We ran LDA on C2Cl4N3P [Cmcm] (at 8 GPa) and found that its computed direct band gap is 3.114 eV.
When NOCl [Pnma, No. 62] is calculated with evGW0@r2SCAN, the computed direct band gap is 3.595 eV.
We ran HSE06+D3 on C$_2$H$_5$O$_3$Re [P2$_1$/c, No. 14] (under 1.5 GPa) and found that its computed direct band gap is 5.027 eV.
We ran PBE0@PBE on Cd$_3$SSe$_2$ [P3m1, No. 156] (+2.4% uniaxial deformation along [0001]) and found that its computed direct band gap is 2.072 eV.
When YWN$_3$ [C2/m, No. 12] is calculated with LC-ωPBE, the computed direct band gap is 6.830 eV.
We ran B3PW91 on Sn$_4$Se$_3$SC$_4$N$_4$F$_4$ [Pm, No. 6] (under biaxial strain of +1.5% in the (001) plane) and found that its computed direct band gap is 4.002 eV.
We ran PBEsol+D3(BJ) on Na$_2$ZnBr$_4$ [Cmmm, No. 65] and found that its computed direct band gap is 3.178 eV.
When C$_3$H$_5$NTe$_2$ [P$\bar{1}$, No. 2] (using the C$_3$H$_5$NSe$_2$ cell parameters) is calculated with rev-vdW-DF2, the computed direct band gap is 1.493 eV.